Crystal  Space group  Case  Theory  Remark  V/N [Å3/atom]
tetragonal TiNiAl$_{2}$  I4/mmm, #139  -  GGA-PBE  -  14.2
orthorhombic Mn$_{2}$PtNi  Pmmm, #47  (001) in-plane biaxial strain of +0.5%  DFT-LDA  doubtful  11.5
orthorhombic Pb$_{2}$AuSbS$_{4}$  Pmmm, #47  at p = 1.5 GPa  GGA-PBEsol  -  22.4
rhombohedral Be$_{2}$Zn$_{3}$S$_{3}$Se$_{2}$  R3m, #160  -  GGA-PBEsol  -  18.4